DFT results

compound & symmetry & measured & theory & remark & result \\
\hline
Ba$_{2}$CaReO$_{6}$ & P$\bar{1}$ & - & r²SCAN & - & theoretical density 6.75 g/cm3 \\
La2RhPt3Ge4 & P-4m2 & - & r²SCAN & - & theoretical density 10.9 g/cm3 \\
vanadyl arsenate & Pnma & - & r²SCAN & - & theoretical density 3.77 g/cm3 \\
ordered In$_{0.5}$Ga$_{0.5}$F$_{2}$ & Cmcm & - & r²SCAN & elastically unstable & theoretical density 4.57 g/cm3 \\
BiAlSe$_{3}$ & Ama2 & - & r²SCAN+rVV10 & elastically unstable & theoretical density 5.38 g/cm3 \\
MgIn$_{4}$Sn$_{3}$ & Immm & - & r²SCAN & - & theoretical density 6.60 g/cm3 \\
CrPd4Pt & Pmmm & - & r²SCAN & - & theoretical density 12.6 g/cm3 \\
strontium orthovanadate & R$\bar{3}$m & - & r²SCAN & - & theoretical density 4.48 g/cm3 \\
Bi$_{2}$MoO$_{6}$ & Cmce & Bi2MoO6 (γ, koechlinite, Pca21): density = 8.25 g/cm³ (X-ray density) & r²SCAN & - & theoretical density 8.41 g/cm3 \\
CaInCr$_{2}$O$_{8}$ & I$\bar{4}$m2 & - & r²SCAN+U & - & theoretical density 4.14 g/cm3 \\
NiPtAg$_{2}$ & P4mm & - & r²SCAN & - & theoretical density 12.9 g/cm3 \\
Sr2Pd3ZnSb4 & P-4m2 & - & r²SCAN & - & theoretical density 7.34 g/cm3 \\
CdF$_6$MnTl$_2$ & Fm-3m & - & r²SCAN+U & - & theoretical density 7.09 g/cm3 \\
MnN$_{2}$F$_{2}$ & C2/m & - & r²SCAN+rVV10 & elastically unstable & theoretical density 2.77 g/cm3 \\
Eu$_{2}$SiN$_{3}$ & Cmce & - & r²SCAN & - & theoretical density 7.42 g/cm3 \\
Sr4Zn3F14 & P-62m & - & r²SCAN & - & theoretical density 4.79 g/cm3 \\
Nd3IrO7 & Pm & - & r²SCAN & - & theoretical density 7.90 g/cm3 \\
Ca2Pd3ZnAs4 & P-4m2 & - & r²SCAN & - & theoretical density 6.62 g/cm3 \\
InTa$_{4}$Te$_{8}$ & F$\bar{4}$3m & - & r²SCAN+rVV10 & - & theoretical density 8.65 g/cm3 \\
PdZrTe3 & P21/m & - & r²SCAN+rVV10 & - & theoretical density 7.03 g/cm3 \\
Sr$_{3}$Sn$_{2}$O$_{7}$ & Cmcm & - & r²SCAN & - & theoretical density 5.97 g/cm3 \\
C$_{5}$H$_{10}$Ag$_{2}$N$_{4}$S$_{2}$ & P2/c & - & r²SCAN+rVV10 & - & theoretical density 2.59 g/cm3 \\
NbAt$_{4}$ & C2/m & - & r²SCAN+rVV10 & - & theoretical density 7.98 g/cm3; formation energy per atom including spin-orbit coupling -0.217 eV atom⁻¹; density of states at the Fermi level with spin-orbit coupling 0.56 per eV per atom \\
CsFeS$_{2}$ & Immm & density = 3.64 g/cm³ (X-ray density, X-ray diffraction) & r²SCAN+rVV10 & elastically unstable & theoretical density 3.71 g/cm3 \\